First-principles data

When Zn4In4Ga3Ge in P1 is calculated with hybrid DFT (HSE06) (remark: doubtful: the reference from which the result counts may be unsound), the E_mix (ref. ZnInGa and ZnInGe, both C2/m) is -1.462 meV/atom.